{"compound": "hydroxylated monoclinic HfO2(-111), with 2.3 terminal OH and 2.3 bridging OH per nm², after 4.6 exchanges per nm² of OH for F", "system": "one impact of a neutral 25 eV Ar atom, incident along the normal, aimed at a point 0.1 Å from the highest Hf atom, on a line that passes 1.88 Å from F 0.6 Å above the top and 0.10 Å from Hf 0.4 Å below the top, slab at 0 K", "method": "r2SCAN molecular dynamics", "remark": "the total energy wasn't well conserved; one trajectory, not a mean", "greatest recoil energy of any of the slab's O atoms [eV]": 1.59, "greatest recoil energy of any of the slab's Hf atoms [eV]": 11.71, "greatest recoil energy of any of the slab's F atoms [eV]": 0.71}